Calculated properties

According to DFT-PBE, a sheet of WMoS2Se2 (+3.2% uniaxial strain along a shortest lattice vector) has an energy relative to the unstrained cell of 10.32 meV/atom and a uniaxial stress, positive in tension of 3.364 N/m. At the PET-MAD-S 1.6+D3(BJ) (machine-learned potential) level, GeSi4C5 (space group I-4) (-3% uniaxial strain along [110], other dimensions held) shows an energy relative to the unstrained cell of 13.23 meV/atom and a uniaxial stress, positive in tension of -13.77 GPa. According to MACE-MPA-0 (machine-learned potential), ilmenite-type ZnSiO3 (space group R-3) (+1.5% uniaxial strain along [1-100], other dimensions held) has an energy relative to the unstrained cell of 2.381 meV/atom and a uniaxial stress, positive in tension of 5.361 GPa. At the MEAM (force field) level, Fe4Co3Ni (space group Im-3m) (+2% uniaxial strain along [111], other dimensions held) shows an energy relative to the unstrained cell of 5.544 meV/atom and a uniaxial stress, positive in tension of 7.397 GPa. At the vdW-DF-C09 level, SrB6 (space group Pm-3m) (-2.4% uniaxial strain along [110]) shows an energy relative to the unstrained cell of 3.877 meV/atom and a uniaxial stress, positive in tension of -4.902 GPa. According to PET-OMat-S (machine-learned potential), InGa4AsSb4 (space group No. 160) (under biaxial strain of -1% in the (0001) plane) has an energy relative to the unstrained cell of 1.756 meV/atom and a mean in-plane stress, positive in tension of -0.959 GPa. At the PET-OMAD-S+D3(BJ) (machine-learned potential) level, Ga3AlP3As (space group No. 38) (uniaxially strained by +1.2% along [100]) shows an energy relative to the unstrained cell of 0.974 meV/atom and a uniaxial stress, positive in tension of 1.300 GPa. At the PET-OMat-S (machine-learned potential) level, InGa3As2Sb2 (space group No. 38) (under biaxial strain of +3% in the (010) plane) shows an energy relative to the unstrained cell of 15.39 meV/atom and a mean in-plane stress, positive in tension of 2.757 GPa. At the Tersoff (force field) level, SiGe (space group No. 8) (uniaxial [100] strain of +3%, laterally clamped) shows an energy relative to the unstrained cell of 9.516 meV/atom and a uniaxial stress, positive in tension of 4.693 GPa. According to DFT (LDA), SiGe3C4 (space group P-43m) (+3% biaxial strain in the (111) plane) has an energy relative to the unstrained cell of 31.44 meV/atom and a mean in-plane stress, positive in tension of 14.12 GPa. At the PET-OMat-S (machine-learned potential) level, Y3Sc2AlN6 (space group P3m1) (+2.4% uniaxial strain along [11-20], other dimensions held) shows an energy relative to the unstrained cell of 6.892 meV/atom and a uniaxial stress, positive in tension of 7.144 GPa. At the PET-OMat-S (machine-learned potential) level, La2AuZn (space group No. 123) (under biaxial strain of +2.4% in the (001) plane) shows an energy relative to the unstrained cell of 7.013 meV/atom and a mean in-plane stress, positive in tension of 1.846 GPa. According to SevenNet-l3i5 (machine-learned potential), LiIr (space group No. 187) (strained +2.25% in shear between [0001] and [11-20]) has an energy relative to the unstrained cell of 0.382 meV/atom and a shear stress of 0.397 GPa. At the SevenNet-0 (machine-learned potential) level, Nb3Si (space group No. 82) (under biaxial strain of -2.25% in the (001) plane) shows an energy relative to the unstrained cell of 12.75 meV/atom and a mean in-plane stress, positive in tension of -5.675 GPa. According to DFT (LDA), Ni2Al5 (space group No. 139) (uniaxially strained by +2.4% along [110]) (remark: doubtful) has an energy relative to the unstrained cell of 3.489 meV/atom. According to PET-OMAD-S (machine-learned potential), yttrium sesquioxide (space group No. 167) (under biaxial strain of -1.5% in the (0001) plane) has an energy relative to the unstrained cell of 6.875 meV/atom and a mean in-plane stress, positive in tension of -4.825 GPa. According to GFN1-xTB (tight binding), Ga2AlP2As (space group No. 156) (under biaxial strain of -1.2% in the (0001) plane) has an energy relative to the unstrained cell of 2.982 meV/atom and a mean in-plane stress, positive in tension of -1.802 GPa. At the MACE-MPA-0 (machine-learned potential) level, W2CoAl5 (space group No. 123) (uniaxially strained by +0.5% along [100]) shows an energy relative to the unstrained cell of -0.014 meV/atom and a uniaxial stress, positive in tension of -0.052 GPa. At the Tersoff (force field) level, zincite (zinc monoxide) (uniaxially strained by +0.8% along [1-100]) shows an energy relative to the unstrained cell of 0.298 meV/atom and a uniaxial stress, positive in tension of 0.984 GPa. According to DFT (r2SCAN), Hf3ZrO8 (space group P-42m) (-1.2% biaxial strain in the (001) plane) has an energy relative to the unstrained cell of 6.563 meV/atom and a mean in-plane stress, positive in tension of -7.689 GPa. At the PET-OMAD-S (machine-learned potential) level, a 2D slab of stannic selenide (+6% in-plane biaxial strain) shows an energy relative to the unstrained cell of 61.26 meV/atom and a mean in-plane stress, positive in tension of 3.427 N/m. According to PET-OMat-S (machine-learned potential), Ge3Si (space group No. 115) (strained +4.5% in shear between [100] and [001]) has an energy relative to the unstrained cell of 8.735 meV/atom and a shear stress of 2.659 GPa. According to BKS (force field), α-quartz SiO2 (space group P3121) (-2% uniaxial strain along [0001]) has an energy relative to the unstrained cell of 1.700 meV/atom and a uniaxial stress, positive in tension of -2.157 GPa. At the PBE+D3(BJ) level, Ta2WMoSe8 (space group P3m1) (+3% biaxial strain in the (0001) plane, other dimensions held) shows an energy relative to the unstrained cell of 23.44 meV/atom and a mean in-plane stress, positive in tension of 5.890 GPa.